iron zirconium bromide FeZr6Br14 in No. 64 by r2SCAN+rVV10 -> bulk elastic modulus 24 GPa
Y4ZnIn3 intermetallic in No. 123 by DFT-r2SCAN -> bulk elastic modulus 64 GPa
CoSi3P3 in No. 4 by DFT-r2SCAN -> bulk elastic modulus 127 GPa
Ca7Pd2Ag2 intermetallic in No. 44 by DFT-r2SCAN -> bulk elastic modulus 35 GPa
Nb5Pt4Zn in P4/mmm by DFT-r2SCAN -> bulk elastic modulus 224 GPa
ordered Mg0.5Zn0.5InF3 in No. 225 by DFT-r2SCAN -> bulk elastic modulus 82 GPa
CuMg30FeO32 in P4/mmm by r2SCAN+U -> bulk elastic modulus 167 GPa
NiCu in P-3m1 by DFT-r2SCAN -> bulk elastic modulus 187 GPa